Co4Ca3As4 (space group I-43m); r²SCAN (remark: metallic, and in good metals electrons carry most of the heat); ratio of bulk to shear moduli (K/G): 1.76; longitudinal sound velocity vL: 5.41 km s⁻¹; S-wave velocity VS: 3.07 km s⁻¹; average sound velocity: 3.42 km s⁻¹; Debye temperature: 393 K; minimum lattice contribution to the thermal conductivity: 0.96 W m-1 K-1
GaIr2RhSc4 (space group R-3m); r²SCAN; spectral extent of optical hyperbolicity: 0.00 eV; mean imaginary part of the interband dielectric function from 800 to 2500 nm: 50